Within PBEsol ΔSCF on r2SCAN+rVV10 geometries, an O atom (in a molecule with no bond to the surface; bonded to C and Si; accepting an H bond from O; one of 4 alike) of intact adsorbed Si(OEt)4 on hydroxylated α-cristobalite SiO2(101) (single silanols, 4.9 OH/nm²) (coverage 0.61 per nm²) (remark: its lab check passed, but had no case like this) is found to have an O 1s BE (vs. E_vac of the adsorbate-free surface, one-point calibration to experiment) of 538.38 eV and an O 1s chemical shift referenced to the substrate's own O 1s line of 0.44 eV. An O atom (bonded to C, and to Al of the surface; accepting an H bond from O) of intact adsorbed acetylacetone (enol) on a-Al2O3 functionalized with OH at 7.2 groups/nm² (coverage 0.90 per nm²) was studied in PBEsol ΔSCF on r2SCAN+rVV10 geometries (remark: one small patch, and a learned potential made the glass; the surface is metastable, as it has a lower form), where its O 1s BE (vs. E_vac of the adsorbate-free surface, one-point calibration to experiment) equals 537.97 eV and its O 1s chemical shift referenced to the substrate's own O 1s line equals 1.93 eV. An O atom (bonded to C, and to Hf of the surface) of intact adsorbed acetic acid on bare monoclinic HfO2(-111) (coverage 0.76 per nm²) was studied in PBEsol ΔSCF on r2SCAN+rVV10 geometries (remark: its lab check passed, but had no case like this; at best metastable, as a reacted form is lower), where its O 1s BE (vs. E_vac of the adsorbate-free surface, one-point calibration to experiment) equals 536.37 eV and its O 1s chemical shift referenced to the substrate's own O 1s line equals 0.72 eV. A surface O atom (bonded to 2 Ga, and to Hf of the adsorbate; 0.2 Å below the adsorbate-free surface's top heavy atom) beside intact adsorbed HfCp(NMe2)3 on bare amorphous InGaZnO4 (coverage 0.86 per nm²) was studied in r2SCAN ΔSCF on r2SCAN+rVV10 geometries (remark: its lab check passed, but had no case like this; one small patch, and a learned potential made the glass), where its O 1s BE (vs. E_vac of the adsorbate-free surface, one-point calibration to experiment) equals 535.93 eV, its O 1s chemical shift referenced to the substrate's own O 1s line equals -0.10 eV, its initial-state O 1s chemical shift referenced to the substrate signal equals -0.17 eV and its O 1s XPS shift due to final-state effects, measured from the substrate's own peak equals 0.07 eV.